Calculated properties

According to r²SCAN+rVV10, Cl2 on Si(100)-(2×1) with each dimer atom capped by a single F (molecular adsorption, coverage 0.85 nm⁻²) (remark: at best metastable, as a reacted form is lower in r2SCAN+rVV10) has a net Bader charge on the adsorbate of 0.02 e and a vacuum level shift on adsorption of -0.13 eV.